Computed values

Pb8Te in I4/mmm / r2SCAN meta-GGA / minimum Pb–Pb interatomic distance 3.47 Å / first-neighbor distance r(Pb–Te) 3.50 Å